{"formula": "orthorhombic TaVO5", "sg": "Pnma, No. 62", "case": "Ti_V defect, 1 out of 4", "xc": "r²SCAN", "ΔE_sub [eV]": 0.80}
{"formula": "tetragonal WO3", "sg": "P4/ncc", "case": "Mo substituting for W, 1 in 8", "xc": "PET-MAD-S 1.6 (machine-learned potential)", "remark": "doubtful: the cells may differ in a second way, such as a distortion that only some of them made, so their differences needn't come from the stated change", "ΔE_sub [eV]": 0.92}
{"formula": "hexagonal TiCuSb", "sg": "P63/mmc, No. 194", "case": "Hf_Ti defect, 1 out of 12", "xc": "PET-MAD-S 1.6 (machine-learned potential)", "ΔE_sub [eV]": 0.02}
{"formula": "hexagonal InGa2N3", "sg": "P63mc, No. 186", "case": "Pb_In defect, 1 out of 6", "xc": "RPBE", "remark": "doubtful: it includes the strain energy of another functional's geometry", "ΔE_sub [eV]": 2.33}
{"formula": "Ge2As2Te5", "sg": "P-3m1", "case": "Al substituting for Ge, 1 in 8", "xc": "rev-vdW-DF2", "remark": "doubtful", "ΔE_sub [eV]": -0.35}
{"formula": "trigonal Ga5Al3As8", "sg": "P3m1, No. 156", "case": "Ge_Ga defect (site 5 of 5), 1 out of 15", "xc": "PET-OMAD-S (machine-learned potential)", "ΔE_sub [eV]": 0.84}
{"formula": "trigonal InAlN2", "sg": "P3m1, No. 156", "case": "Cd_Al defect (site 2 of 2), 1 out of 8", "xc": "SevenNet-l3i5 (machine-learned potential)", "ΔE_sub [eV]": 4.18}
{"formula": "diamond cubic Si", "sg": "Fd-3m", "case": "N substituting for Si, 1 in 54", "xc": "r²SCAN", "ΔE_sub [eV]": 1.60}
{"formula": "monoclinic Cd5HgS6", "sg": "Pm, No. 6", "case": "Al_Cd defect (site 1 of 5), 1 out of 10", "xc": "PBEsol", "ΔE_sub [eV]": -0.38}
{"formula": "zinc blende SiGe", "case": "Al_Si defect, 1 out of 16", "xc": "PET-MAD-S 1.6 (machine-learned potential)", "ΔE_sub [eV]": 0.07}
{"formula": "α-Sr", "case": "Ca_Sr defect, 1 out of 27", "xc": "r²SCAN+rVV10", "remark": "doubtful: it includes the strain energy of another functional's geometry", "ΔE_sub [eV]": 0.10}
{"formula": "hexagonal NbWS2Se2", "sg": "P-6m2, No. 187", "case": "Te_Se defect, 1 out of 8", "xc": "PBE+D3(BJ)", "ΔE_sub [eV]": 0.76}
{"formula": "In2GaAlAs4", "sg": "R3m", "case": "Pb substituting for Ga, 1 in 4", "xc": "PBE", "remark": "doubtful: it includes the strain energy of another functional's geometry", "ΔE_sub [eV]": 1.22}
{"formula": "triclinic TaNbC2", "sg": "P1, No. 1", "case": "Mo_Nb defect (site 2 of 3), 1 out of 6", "xc": "PET-MAD-S 1.6 (machine-learned potential)", "ΔE_sub [eV]": 1.51}
{"formula": "orthorhombic CoNi3Si2", "sg": "Pmc21, No. 26", "case": "Ge_Si defect (next to 4 Co and 6 Ni), 1 out of 8", "xc": "PBEsol", "ΔE_sub [eV]": 0.92}
{"formula": "beta-BiI", "case": "Se_I defect (site 2 of 2), 1 out of 12", "xc": "LDA", "remark": "doubtful: it includes the strain energy of another functional's geometry", "ΔE_sub [eV]": 1.09}